{"compound": "oxidation of the Si-Si bond in the SiH(OSiH3)(SiH3)-SiH3 cluster (a model for the native oxide of silicon) by H2O2 in the presence of NH3 in aqueous medium", "system": "stepwise oxidation by 1 molar preassociated etchant with 3 added explicit waters", "method": "LC-ωPBE-D3(BJ)/SMD//B3LYP-D4", "remark": "this method missed its lab check", "maximum Gibbs energy rise from the reactants or any minimum to a later transition state at 25 °C [kJ/mol]": 68.9, "log10 k (Eyring, per bond, k in s⁻¹, 25 °C, 1 M preassociated etchant)": 0.7}